Computed values

Compound	Case	Method	Remark	Result
short-circuited Ta(110)/Pca2_1-Hf0.5Zr0.5O2(001)/Ta(110) heterostructure	8 cation planes thick, ordered alloy, bcc Ta strained to fit the film, abrupt single-domain model, polarization counted from cubic fluorite, at the interface that the polarization points away from	r2SCAN+rVV10	not checked against measurements	areal density of contacts from the film's O to the electrode's Ta 22.7 per nm²; shortest length of contacts from the film's O to the electrode's Ta 2.10 Å; mean length of contacts from the film's O to the electrode's Ta 2.22 Å; areal density of contacts from the film's Hf to the electrode's Ta 17.7 per nm²; shortest length of contacts from the film's Hf to the electrode's Ta 2.93 Å; mean length of contacts from the film's Hf to the electrode's Ta 3.65 Å
orthorhombic (Pca2_1) HfO2(001) ferroelectric capacitor with N-terminated TaN(111) electrodes at zero bias	8 cation planes thick, rock-salt TaN strained to fit the film, abrupt single-domain model, polarization counted from cubic fluorite, at the interface that the polarization points toward	r2SCAN+rVV10	not checked against measurements; an electrode reconstructed; the film reconstructed here	areal density of contacts from the film's O to the electrode's Ta 3.8 per nm²; shortest length of contacts from the film's O to the electrode's Ta 2.00 Å; mean length of contacts from the film's O to the electrode's Ta 2.10 Å; areal density of contacts from the film's Hf to the electrode's N 14.0 per nm²; shortest length of contacts from the film's Hf to the electrode's N 2.19 Å; mean length of contacts from the film's Hf to the electrode's N 2.40 Å